First-principles data

With r2SCAN ΔSCF on r2SCAN+rVV10 geometries, we obtain for a surface Ru atom (bonded to 6 Al and 4 Ru, and to Ti of the adsorbate; 0.2 Å below the adsorbate-free surface's top heavy atom) beside intact adsorbed TiCl4 on bare RuAl(110) (coverage 1.00 per nm²) (remark: its lab check passed, but had no case like this; partly dissociated, with a bond stretched by over 18%; its calibration, in a metal, may not carry over; at best metastable, as a reacted form is lower) an EB(Ru 3d5/2) (EF = 0, calibrated to one experimental line) of 279.12 eV.
With DD-r2SCAN, we obtain for Cr on Ga's site in β-Ga2O3 [C2/m] (on the Ga site with 6 O neighbours at a mean 2.00 Å, net spin 1 μB at charge +2 and 2 μB at charge +1, in a metastable form at charge +2) (remark: may be a broken-symmetry spin state) a (+/2+) CTL above the VBM of 0.75 eV and a (+/2+) CTL below the CBM of 4.79 eV.
With harmonic transition-state theory on RPBE//rev-vdW-DF2, we obtain for the reaction Mo((CH3)3CN)(N(CH3)2)* → Mo(N(CH3)2)* + (CH3)3CN* on Si-terminated Mo3Si(110) (remark: the barrier may be too low, as DFT didn't follow the whole path) a log10 k_fwd (s⁻¹) at 200 °C of 2.0, a log10 k_fwd (s⁻¹) at 300 °C of 4.0, a log10 k_fwd (s⁻¹) at 400 °C of 5.4 and a log10 of the reverse rate constant in s⁻¹ at 300 °C, per site at unit coverages of 7.5.
With CCSD(T)//ωB97X-D3(BJ), we obtain for H⁻ production by DEA to gas-phase SbH2Br with SbHBr as the neutral fragment (remark: not checked against measurements) a thermodynamic threshold energy at 0 K of 1.96 eV.
Calculations on a vacuum-separated ZrO2 (011) slab containing 8 cation planes and constructed from the non-centrosymmetric orthorhombic structure (space group Pca2_1) (polar axis c, with 3 × (O replaced by 2 F) on each face per 38 Å² cell) with LDA on r2SCAN+rVV10 geometries (remark: not checked against measurements; includes the effect of the field from its faces' net charge; rough, as the bare film leaves this phase) yield a substitution energy per O replaced with 2 F, relative to the clean slab, with HF as reactant and H2O as by-product (negative if exothermic) of -1.682 eV.
Calculations on CH3CH(CH3)OH(a) → CH3CH(CH3)O(a) + H(a) on the Cu(111) facet with optB88-vdW//rev-vdW-DF2 (remark: the same calculation in rev-vdW-DF2 missed its lab check) yield a barrier height from the adsorbed reactant to the transition state of 1.13 eV and a transition-state level on the energy profile, with the gas-phase reactant as zero of 0.51 eV.
With PBE0-D3(BJ)/SMD//B3LYP-D4, we obtain for the aqueous cleavage of the In-O bond of In(OH)2(H2O)-OGa(OH)2(H2O) (a cluster model of an oxide of In, Ga, Zn or Sn, such as IGZO or ITO) by H2O2 (keeping its O-O bond) (3 further explicit waters, etchant at 1 mol/L, a path on which the metal first binds the new group) (remark: this method missed its lab check; includes the metal's uptake of water; the metal may hold too few waters; forms with a further bridge, which can be much lower, were left out) a Gibbs free energy of the reactant complex relative to the separated reactants at 25 °C of -39.3 kJ mol⁻¹, a relative Gibbs energy of TS1 (In-O formation, 25 °C, separated reactants taken as zero) of -23.1 kJ mol⁻¹, a relative Gibbs energy of intermediate 1 (bond intact, new group other than H2O on the metal center, 25 °C, separated reactants = 0) of -33.4 kJ mol⁻¹, a relative Gibbs energy of TS2 (2 H transfers, 25 °C, separated reactants = 0) of -23.4 kJ mol⁻¹, a G_rel of intermediate 2 after coordination of a new non-water ligand to the metal and before bond cleavage (25 °C, reference: separated reactants) of -36.6 kJ mol⁻¹ and a free energy at 25 °C of the third activated complex (cleavage of the In-O bond) with the separated reactants taken as zero of 1.4 kJ mol⁻¹.
Calculations on the gas-phase reaction Mo(OtBu)6 + NH3 → Mo(NH2)(OtBu)5 + tBuOH with ωB97M(2)//PBE0-D3(BJ) (remark: not checked against measurements) yield a reaction enthalpy at 298 K of 41.7 kJ mol⁻¹.
With DD-PBE0 on HSE06 geometries, we obtain for Zn on Si's site in Si2N2O [Cmc21] (charge +1, spin 3/2, about C1 symmetry, nucleus: Zn with 1 O at 1.81 Å and 3 N at 1.92 to 1.97 Å, part of the defect, 1.97 Å from the atom with the most spin) (remark: not fully relaxed; the isotropic part lacks core polarization) an isotropic hyperfine coupling constant of ⁶⁷Zn of -19.5 MHz and an axial hyperfine parameter b(⁶⁷Zn) (where A∥ = a + 2b) of 1.44 MHz.
Calculations on Co(acac)3 adsorbed on Si-terminated CoSi2(111) (acac: acetylacetonate) with rev-vdW-DF2 (remark: this method missed its lab check) yield an E_ads (negative if bound) of -0.93 eV and an E_f (vs. Co(s), CH4(g), H2O(g), H2(g)) of 15.03 eV.
With PBE0-D3(BJ)//ωB97X-D3(BJ), we obtain for the gas-phase dissociative ionization e⁻ + Mo(NtBu)2Br2 → Mo(NtBu)Br2⁺ + NtBu + 2 e⁻ (remark: not checked against measurements; the double hybrid and the other functionals disagree) a thermodynamic threshold energy at 0 K of 12.01 eV.
With B3LYP-D4/C-PCM, we obtain for the third transition state in the aqueous cleavage of the Si-O bond of Si(OSiH3)2F-OSiH3 (a cluster model of SiO2) by HF with H3O⁺ (3 further explicit waters, etchant at 1 mol/L, its parts already together, associative path; at this point: Si-O breaks) a length of the Si–O bond to the leaving group of 2.279 Å and a magnitude of the imaginary frequency ν‡ of 151 cm⁻¹.
With transition-state theory on r2SCAN on r2SCAN+rVV10 geometries, we obtain for one NH3 molecule in H-free amorphous silicon oxycarbide with 9 at.% C (Si42C10O64 model) (remark: not checked against measurements; the glass is a bond-switching model; may hold only below about 10^-3 Pa; for the intact gas, which may also react with the glass; uncertain by an order of magnitude or more; a real film may be far more permeable; in some cells a lower path may be missing) a decadic logarithm of the gas permeability coefficient in mol/(m s Pa), low-concentration limit, 25 °C, median of 5 model cells of -24.8.
With LC-ωPBE-D3(BJ)/SMD//B3LYP-D4, we obtain for the aqueous cleavage of the Ge-N bond of Ge(OH)3-NHGeH3 (a cluster model of germanium oxynitride) by HF (3 further explicit waters, etchant at 1 mol/L, associative path) (remark: this method missed its lab check) a Gibbs free energy barrier at 25 °C (largest rise from the reactants or any preceding minimum) of 42.3 kJ mol⁻¹ and a log10 of the per-bond transition state theory rate in s⁻¹ at 25 °C in 1 M etchant of 5.4.
With r2SCAN ΔSCF on r2SCAN+rVV10 geometries, we obtain for a surface Ti atom (bonded to 8 Si, and to C of the adsorbate; level with the adsorbate-free surface's top heavy atom) beside intact adsorbed C2H6 on clean (001) face of TiSi2 in the C54 structure (coverage 0.64 per nm²) (remark: its lab check passed, but had no case like this; the thin slab distorts; the surface is metastable, as it has a lower form) a Ti 2p3/2 chemical shift referenced to the substrate's own Ti 2p3/2 line of 0.54 eV, a Ti 2p3/2 BE shift from the substrate line (initial-state part only) of 0.92 eV and a final-state relaxation term in BE(Ti 2p3/2) − BE(substrate Ti 2p3/2) of -0.38 eV.
With PBE0-D3(BJ)/SMD//B3LYP-D4 with 12 explicit outer waters, we obtain for the aqueous-phase ligand substitution [Pb(H2O)6]²⁺ + C3H3N2⁻ → [Pb(C3H4N2)(OH)(H2O)2]⁺ + 3 H2O (ligand, in any protonation state: pyrazole) (remark: the same calculation in ωB97M-V/SMD missed its lab check; the method's mean absolute error on like measurements is 2.2 log units) a decadic logarithm of the complexation constant at 25 °C of 8.1.